{"compound": "tetragonal Al3Hf", "space_group": "I4/mmm, no. 139", "system": "unsupported (112) film with a thickness of 2.35 nm, made, D022 structure, 10 atomic layers, 300 K, current along [11-1]", "method": "RPBE on rescaled r²SCAN geometries", "remark": "not checked against measurements", "ballistic conductance per width [G₀/nm]": 10.3, "ballistic conductance per cross-sectional area [×10¹⁵ S/m²]": 0.335, "ratio to the bulk's ballistic conductance per area": 0.708, "ratio to the bulk's conductivity (at the same constant relaxation time)": 0.430}
{"compound": "Re", "space_group": "P63/mmc", "system": "free-standing 0.89 nm thick (0001) film, 4 atomic layers, 300 K, current along [1-100]", "method": "PBEsol on rescaled r²SCAN geometries", "remark": "not checked against measurements", "ballistic conductance per width [G₀/nm]": 13.2, "ballistic conductance per cross-sectional area [×10¹⁵ S/m²]": 1.15, "ratio to the bulk's ballistic conductance per area": 0.992, "ratio to the bulk's conductivity (at the same constant relaxation time)": 1.23}
{"compound": "cubic copper", "space_group": "Fm-3m, no. 225", "system": "unsupported (110) film with a thickness of 1.14 nm, made, 9 atomic layers, with 5.5 N atoms/nm² adsorbed in an ordered layer on the top face, 300 K, current along [1-10]", "method": "PBEsol on rescaled r²SCAN geometries", "remark": "not checked against measurements", "ballistic conductance per width [G₀/nm]": 8.81, "ballistic conductance per cross-sectional area [×10¹⁵ S/m²]": 0.602, "ratio to the bulk's ballistic conductance per area": 0.509, "ratio to the bulk's conductivity (at the same constant relaxation time)": 0.252, "ratio to the clean film's ballistic conductance (along the same crystal direction)": 0.510}
{"compound": "cubic gold", "space_group": "Fm-3m, no. 225", "system": "unsupported (111) film with a thickness of 0.71 nm, made, 3 atomic layers, with 6.8 H atoms/nm² adsorbed in an ordered layer on the top face, 300 K, current along [1-21]", "method": "DFT (r2SCAN)", "remark": "not checked against measurements; the adsorbed layer is unstable against desorbing as molecules", "ballistic conductance per width [G₀/nm]": 6.52, "ballistic conductance per cross-sectional area [×10¹⁵ S/m²]": 0.706, "ratio to the bulk's ballistic conductance per area": 0.816, "ratio to the bulk's conductivity (at the same constant relaxation time)": 0.599, "ratio to the clean film's ballistic conductance (along the same crystal direction)": 0.786}